Crystal  System  Method  Remark  Binding energy offset of the titanium 2p3/2 photoemission peak from the substrate's own peak [eV]
pristine TiN(100)  surface Ti atom (bonded to H and 5 N; 0.1 Å above the adsorbate-free surface's top heavy atom) beside reacted HBr (split into Br (on Ti) and H (on Ti)), surface coverage 0.86 nm⁻²  RPBE ΔSCF on r2SCAN+rVV10 geometries  its lab check passed, but had no case like this; other products may be lower  0.19
clean C54-TiSi₂(001)  surface Ti atom (bonded to 8 Si, and to O of the adsorbate; level with the adsorbate-free surface's top heavy atom) beside intact adsorbed H2O2, surface coverage 0.64 nm⁻²  PBEsol ΔSCF on r2SCAN+rVV10 geometries  its lab check passed, but had no case like this; the thin slab distorts; the surface is metastable, as it has a lower form; at best metastable, as a reacted form is lower  0.57